DFT results

| crystal | symmetry | case | method | IP [eV] |
|---|---|---|---|---|
| InAuZrTe3 | P21/m | (010) surface, 8.1 Å film | TASK | 5.09 |